* ScNi2Si [P63/mmc]: HSE electronic DOS in a window of about ±0.4 eV centered on the Fermi energy 0.364 states/eV per atom
* rock-salt ZrC [Fm-3m], Zr-site Na (Na_Zr), 1 in every 16 substituted: GGA-PBEsol electronic DOS in a window of about ±0.4 eV centered on the Fermi energy 0.273 states/eV per atom
* anti-ThCr2Si2-type La2BiO2: LAK electronic DOS in a window of about ±0.4 eV centered on the Fermi energy 0.160 states/eV per atom
* rock salt InAs, Br substitutional on As, 1 in 16: r2SCAN+SOC (remark: doubtful) electronic DOS in a window of about ±0.4 eV centered on the Fermi energy 0.455 states/eV per atom
* V6Mo5Ir [Immm], neutral vanadium-site vacancy (v_V) (8-fold site), simulation box of 24 atoms: GGA-PBEsol electronic DOS in a window of about ±0.4 eV centered on the Fermi energy 0.753 states/eV per atom
* YbNiAl [P31m], Yb-site Sc (Sc_Yb), 1 in every 9 substituted: DFT-LDA (remark: doubtful: it relaxed to a cell whose proportions differ from the given one's by over 8%) electronic DOS in a window of about ±0.4 eV centered on the Fermi energy 2.644 states/eV per atom
* TiMo3C2N2 [P3m1], neutral N vacancy (next to 6 Mo), 32-atom cell: GGA-PBEsol electronic DOS in a window of about ±0.4 eV centered on the Fermi energy 0.517 states/eV per atom, DOS spin polarization near EF -0.92 %, total spin moment ms of the cell 1.946 μB, largest atomic spin magnetic moment 0.260 μB
* CoPt3Cu4 [P-1]: HSE electronic DOS in a window of about ±0.4 eV centered on the Fermi energy 0.256 states/eV per atom, DOS spin polarization near EF -5.72 %, largest atomic spin magnetic moment 2.360 μB
* Sc3Si5 [P31m], Si-site Al (Al_Si) (6-fold site), 1 in every 15 substituted: r2SCAN+SOC electronic DOS in a window of about ±0.4 eV centered on the Fermi energy 0.328 states/eV per atom
* Fe7Al4Ge6 [Im-3m], Cu substituting for Fe (6-fold site), 1 in 14: GGA-PBEsol electronic DOS in a window of about ±0.4 eV centered on the Fermi energy 0.622 states/eV per atom, DOS spin polarization near EF -57.06 %, largest atomic spin magnetic moment 1.371 μB
* ZrNi2Si6 [Immm]: DFT-LDA electronic DOS in a window of about ±0.4 eV centered on the Fermi energy 0.413 states/eV per atom
* YPd5Al2 [Fmmm]: HSE (remark: doubtful) electronic DOS in a window of about ±0.4 eV centered on the Fermi energy 0.206 states/eV per atom
* LuB2C [Pbam]: vdW-DF-C09 electronic DOS in a window of about ±0.4 eV centered on the Fermi energy 0.186 states/eV per atom
* Mg2LaPt2 [I4/mmm]: r2SCAN+rVV10 electronic DOS in a window of about ±0.4 eV centered on the Fermi energy 0.440 states/eV per atom
* ZrFe4Au [F-43m]: HSE electronic DOS in a window of about ±0.4 eV centered on the Fermi energy 0.491 states/eV per atom, DOS spin polarization near EF -22.73 %, largest atomic spin magnetic moment 3.061 μB
* MgScCu2 [P4/mmm]: GGA-PBEsol electronic DOS in a window of about ±0.4 eV centered on the Fermi energy 0.538 states/eV per atom